First-principles data

Au1 F6 Ga1 Si1 (space group P3) was studied in r²SCAN, where its V/N equals 15.2 A^3/atom.

Within r²SCAN, the barium magnesium telluride Ba2MgTe3 (space group Pnma) is found to have a V/N of 38.0 A^3/atom.

AuMoN (space group P-3) was studied in r²SCAN, where its V/N equals 12.9 A^3/atom.

the palladium silicide PdSi3 (space group P2_1/m) was studied in r²SCAN, where its V/N equals 18.1 A^3/atom.